AlNb₆Pb [No. 200]
functional: optB86b-vdW
electronic density of states near the Fermi level (within about 0.2 eV): 1.421 states/eV per atom

C2N2 [Pbca], -2% biaxial strain in the (001) plane
functional: evGW@r2SCAN
calculated direct band gap: 9.887 eV